First-principles data

According to rev-vdW-DF2//r2SCAN+rVV10, BF3 adsorbed on bare anatase TiO2(101) (coverage 0.86 per nm², intact) (remark: not checked against measurements) has an E_ads (negative for stable adsorption) of -0.91 eV. According to r2SCAN+rVV10//rev-vdW-DF2, CH4/W(110) (remark: the same calculation in rev-vdW-DF2 missed its lab check) has an adsorption energy (negative values indicate binding) of -0.15 eV.